DFT results

Within r²SCAN, W interstitial migration in Mo2C in Pbcn (lattice constants a < c < b) is found to have a Bader charge of W (in the lowest state) of 0.91 e, a magnetic moment of W (in the lowest state) of 0.0 μB, a relaxation volume (in the lowest state) of 16.6 Å³ and a shortest W-C distance (in the lowest state) of 2.08 Å.
the reaction Si2H6* → 2 SiH3* on Si-terminated C54-TiSi2(111) precovered with 10.3 Cl per nm² (supercell area of 1.36 nm²) was studied in rev-vdW-DF2 (remark: not checked against measurements; the surface itself rearranges; the layer rearranges into a lower form than its reference; an adsorbed state may be short-lived; it may split as it lands; the layer has a lower arrangement that the search missed; may include a further rebuilding of the surface), where its reaction energy (each species adsorbed separately) equals 0.72 eV.
Within r2SCAN+rVV10//rev-vdW-DF2, the reaction Rh(hfac)(CO)2(g) + 5/2 chd(g) → Rh(s) + 5/2 C6H6(g) + 2 CF3CHO(g) + 2 CO(g) + CH4(g) (chd: 1,3-cyclohexadiene, hfac: hexafluoroacetylacetonate) (remark: this method missed its lab check, putting depositions too far uphill) is found to have an electronic reaction energy of 0.75 eV, a reaction free energy with each gas at 1 bar (200 °C) of -2.48 eV, a reaction free energy with each gas at 1 bar (300 °C) of -3.08 eV and a reaction free energy with each gas at 1 bar (400 °C) of -3.68 eV.
Within r2SCAN-D4//ωB97X-D3(BJ), the polar dissociation of an isolated YF2 molecule to YF⁺ and F⁻ by electron impact (remark: not checked against measurements) is found to have a thermochemical threshold energy at 0 K of 9.63 eV.
Within LAK on r2SCAN geometries, an O atom (bonded to 2 In and 1 Ga; 2.73 Å from the defect) at an O vacancy holding one H (charge +1; as H on metal; the missing O was bonded to 1 In and 2 Ga; nearest metals Ga at 1.5 Å, Ga at 2.0 Å, In at 2.5 Å, In at 3.2 Å and Ga at 3.6 Å) in a-InGaZnO4 (cooling rate 3 K/ps) (remark: such values missed their lab check; a learned potential made the glass; includes a lasting rearrangement of the glass) is found to have a quadrupole coupling C_Q of ¹⁷O of 4.90 MHz.
bare β-Ga2O3(010) was studied in HSE06//r2SCAN+rVV10 (remark: the surface is metastable, as it has a lower form; a thin slab's edges, which may be those of its other face), where its valence band maximum relative to the vacuum level equals -7.19 eV and its conduction band minimum relative to the vacuum level equals -4.08 eV.
Within G0W0 from r2SCAN + r2SCAN relaxation energies, P on F's site in rutile MgF2 in P42/mnm (remark: an unsure finite-size correction; the host's gap may be too narrow; not converged with the cell's size; not checked against measurements) is found to have a transition level above valence band (+4/+3) of 4.42 eV, a transition level above valence band (+3/+2) of 5.16 eV and a transition level above valence band (+2/+1) of 6.60 eV.
Within r2SCAN+rVV10, wurtzite Zn0.67Mg0.33O with Hf on 2.08% of the cation sites and compensating vacancies on 2.08% of the cation sites (stress-free, one quasi-random Zn30Mg16HfO48 cell) (remark: not checked against measurements) is found to have a static permittivity perpendicular to c (at fixed strain) of 7.33 and a static permittivity along c (at fixed strain) of 9.83.
Bis(ethylcyclopentadienyl)ruthenium adsorbed on a full inhibitor layer of trichloro(propyl)silane (bound by Si(nPr)Cl3 + H* → SiC3H7Cl2* + HCl; 2.6 per nm²), less one molecule per cell, on NH2/NH-terminated amorphous Si3N4 (4.3 NH2/nm², 4.3 NH/nm²) (1.16 nm² surface unit cell, gas-phase pressure of 10 Pa) was studied in transition-state theory on r2SCAN+rVV10 (remark: not checked against measurements; one patch of a glass that a learned potential made; the slab has a lower form; with estimated vibrations), where its log10 of the equilibrium fractional coverage by the intact molecule, ignoring reactions (250 °C) equals -8.0.
V_O near the GeO2/Ge(001) interface (0.6 Å into the amorphous GeO2 from interface 1, total charge 0, reaction: Ge-Ge + HF → Ge-F + H-Ge) was studied in r2SCAN + harmonic transition-state theory (remark: one path at one site in one model; the bonds that change differ from those named; may include a change elsewhere in the stack; only H's modes are counted, with one too many at the saddle; no tunnelling; not checked against measurements), where its kinetic isotope effect on the forward rate, hydrogen over deuterium (at 125 °C) equals 1.3 and its kinetic isotope effect on the forward rate, hydrogen over deuterium (at 400 °C) equals 1.2.
Within PBE0-D3(BJ)/SMD//B3LYP-D4, the reaction Br2 + InCl2(SbH2)(H2O) → SbH2Br + InBrCl2(H2O) in aqueous solution (undissociated solutes at 1 mol L⁻¹ in pure water, no explicit solvent molecules) (remark: checked against only a few measurements) is found to have a Gibbs energy of reaction at 25 °C of -208.0 kJ/mol.
Within HSE06, amorphous indium gallium zinc oxide (In:Ga:Zn = 1:2:1 in atomic ratio) with interstitial chlorine (site with chloride when q = -1, Cl–Zn and Cl–Ga bond lengths 2.41 and 2.43 Å respectively, n-type limit with E_F at the CBM, vs. 1/2 Cl2) (remark: a learned potential made the glass; not checked against measurements; one site in one model; includes a lasting rearrangement of the glass) is found to have a formation energy (charge -1) of -0.62 eV.